First-principles data

CuSiAsTe (space group R3m) | HSE06+D3 | energy of formation: 0.00 eV/atom
ScCr(BO3)2 (space group R-3) | r²SCAN+U | energy of formation: -2.95 eV/atom
CoTiZr (space group Imma) | PBEsol | energy of formation: -0.32 eV/atom
Ni6Zn2C (space group Fm-3m) | r²SCAN | energy of formation: -0.17 eV/atom